DFT results

[DFT-r2SCAN] X1-lutetium oxyorthosilicate, point defect H_O (site 2 of 5), 1 in 20: substitution energy = 6.9 eV
[DFT (LDA)] Ge5Si9C2 (Pm), Sn substituting for Si (site 4 of 9), 1 in 18 (remark: doubtful: it includes the strain energy of another functional's geometry): substitution energy = 0.8 eV
[r2SCAN+rVV10] ordered InAs0.4Sb0.6 (Cm, no. 8), point defect Si_Sb (site 2 of 3), 1 in 9 (remark: doubtful): substitution energy = 1.1 eV
[AM05] GeS2 (germanium disulfide) (I-42d, no. 122), point defect C_Ge, 1 in 10 (remark: doubtful: it includes the strain energy of another functional's geometry): substitution energy = 2.7 eV
[DFT (LDA)] SnSb2Te4 (R-3m, no. 166), point defect Mo_Sn, 1 in 4 (remark: doubtful: it includes the strain energy of another functional's geometry): substitution energy = 2.4 eV
[DFT-HSE06] Ag2CdSiS4 (Pmn21), Bi substituting for S (site 1 of 3), 1 in 16: substitution energy = 2.6 eV
[DFT-r2SCAN] TiNi2Sn (Fm-3m), Ta substituting for Ti, 1 in 8: substitution energy = 0.9 eV
[DFT-PBEsol] CuBC4N4 (P-43m), Br substituting for N, 1 in 16: substitution energy = 3.4 eV
[DFT (LDA)] Ba2WAlO6 (Fm-3m, no. 225), point defect Ga_Al, 1 in 4 (remark: doubtful: it includes the strain energy of another functional's geometry): substitution energy = 3.3 eV
[DFT-HSE06] CaNi2SiAs (I4mm), P substituting for As, 1 in 5: substitution energy = -0.4 eV
[r2SCAN+rVV10] PdCuAl2 (Fm-3m, no. 225), point defect Ni_Pd, 1 in 8: substitution energy = 0.5 eV
[r2SCAN+SOC] Nb4InGaB2 (P-6m2), Ge substituting for Ga, 1 in 4: substitution energy = -0.2 eV
[DFT-r2SCAN] ordered BaSe1.5S0.5 (P1, no. 1), point defect As_Se (site 2 of 3), 1 in 18: substitution energy = 1.3 eV
[DFT-PBEsol] ordered Mg2.5Zn0.5In (C2/m, no. 12), point defect Pb_In, 1 in 8: substitution energy = 0.2 eV
[DFT-PBEsol] LiBr (F-43m), I substituting for Br, 1 in 27: substitution energy = 0.6 eV
[DFT-r2SCAN] MnGaGe (P4/nmm), As substituting for Ge, 1 in 8: substitution energy = -0.2 eV
[DFT-HSE06] cubic antiperovskite Ca3GeO, point defect Ta_Ca, 1 in 24: substitution energy = 3.8 eV
[r2SCAN+SOC] Ba2AgIn7 (C222, no. 21), point defect Sn_In (site 1 of 5), 1 in 21 (remark: doubtful: it includes the strain energy of another functional's geometry): substitution energy = 0.2 eV
[optB88-vdW] Mg6ZnAl (C2/m, no. 12), point defect Li_Zn, 1 in 4 (remark: doubtful: it includes the strain energy of another functional's geometry): substitution energy = -0.1 eV
[DFT-HSE06] Ag2GeTe3 (Cc, no. 9), point defect Si_Ge, 1 in 6 (remark: doubtful: it includes the strain energy of another functional's geometry): substitution energy = -0.1 eV
[PET-OMat-S (machine-learned potential)] wurtzite gallium phosphide, vanadium substituting for gallium, 1 in 18: substitution energy = 1.2 eV
[SevenNet-l3i5 (machine-learned potential)] VSi2 (vanadium disilicide) (P3212, no. 153), point defect Zn_Si, 1 in 18: substitution energy = 1.0 eV
[BEEF-vdW] Hf2NiP (P-1, no. 2), point defect As_P, 1 in 8 (remark: doubtful: it includes the strain energy of another functional's geometry): substitution energy = 0.9 eV
[DFT-HSE06] hexagonal pentatitanium trisilicide, point defect Li_Ti (15-fold site), 1 in 20: substitution energy = 1.8 eV
[PET-OMat-S (machine-learned potential)] Ce2Fe12P7 (P-6, no. 174), point defect As_P (site 1 of 3), 1 in 14: substitution energy = 1.4 eV
[r2SCAN+rVV10] CrSeI (P21/m), Sb substituting for Se, 1 in 8 (remark: doubtful): substitution energy = 2.3 eV
[PET-OMAD-S (machine-learned potential)] Zr3AlC2 MAX phase, point defect La_Zr (6-fold site), 1 in 24: substitution energy = 4.6 eV
[BLYP] Ta3CN2 (P-6m2), Si substituting for C, 1 in 8 (remark: doubtful: it includes the strain energy of another functional's geometry): substitution energy = 3.9 eV
[DFT-PBEsol] NbO-type tungsten mononitride, point defect O_N, 1 in 12: substitution energy = -2.0 eV
[SevenNet-l3i5 (machine-learned potential)] Ca2MgPt4Al3 (P-4m2, no. 115), point defect Zn_Mg, 1 in 4: substitution energy = 0.2 eV
[TM] SnW2MoS8 (Pmm2, no. 25), point defect Ta_W (site 1 of 2), 1 in 4 (remark: doubtful: it includes the strain energy of another functional's geometry): substitution energy = -1.1 eV
[vdW-DF2] V2IrCoGe2 (Pm, no. 6), point defect Pd_Ir (site 3 of 4), 1 in 8 (remark: doubtful: it includes the strain energy of another functional's geometry): substitution energy = 1.2 eV